DFT results

formula  system  theory  result
the second transition state in the aqueous cleavage of the Hf-O bond of Hf(OH)3-OHf(OH)3 (a cluster model of HfO2) by HF2⁻  4 further explicit waters, etchant at 1 mol/L, a path on which the metal first binds the new group; at this point: Hf-F forms  ωB97M-V/SMD//B3LYP-D4  Hf-O Wiberg bond order (bond to the leaving group) 0.44; intrinsic atomic orbital charge on the central Hf 1.74 e; intrinsic atomic orbital charge on the leaving O -0.83 e; Hf-F Wiberg bond order (forming bond) 0.09
first intermediate in the aqueous cleavage of the Hf-O bond of HfF3-OSi(OH)3 (a cluster model of a silicate of Hf) by HCl  3 further explicit waters, etchant at 1 mol/L, its parts already together, a path on which the metal first binds the new group; at this point: with the bond whole and a new group other than water on the metal  ωB97M-V/SMD//B3LYP-D4  Hf-O Wiberg bond order (bond to the leaving group) 0.69; intrinsic atomic orbital charge on the central Hf 1.73 e; intrinsic atomic orbital charge on the leaving O -0.97 e; Hf-Cl Wiberg bond order (new bond) 0.70